Calculated properties

La4SI5 in C2/m; r2SCAN+rVV10; wavelength of the reflectance dip: 430 nm; R at the reflectance dip: 13 %
CaPd5In7 in Imm2; DFT (r2SCAN); Im ε_inter at ħω = 0.5 eV: 100; Im ε_inter at ħω = 0.75 eV: 76; Im ε_inter at ħω = 1 eV: 51; Im ε_inter at ħω = 1.25 eV: 31; Im ε_inter at ħω = 1.5 eV: 24; Im ε_inter at ħω = 2 eV: 14
TiPt3Cu2 in Cmmm; DFT (r2SCAN); average volume per atom: 14.0 Å³/atom
Sr2RhCu3As4 in P-4m2; DFT (r2SCAN); wavelength of the reflectance dip: 460 nm; R at the reflectance dip: 33 %
Ba2In4Ga3Sn in P-4m2; DFT (r2SCAN); rigidity modulus: 22.3 GPa; tensile modulus: 57.3 GPa; ν: 0.28; crystal density: 6.40 g/cm^3; bulk modulus (K): 44.4 GPa; universal elastic anisotropy index: 1.3
Ca3Pd7Ge4 in C2/m; DFT (r2SCAN); avg. Bader charge (Ca): 1.40 e; avg. Bader charge (Pd): -0.57 e; avg. Bader charge (Ge): -0.05 e
C13H9CuN3O3S2 in P-1; r2SCAN+rVV10; average volume per atom: 10.8 Å³/atom
Mg3AuZn2 in P4/mmm; DFT (r2SCAN); CIELAB lightness: 94; redness (a*): 0.00; colour coordinate b*: 2; C*ab: 2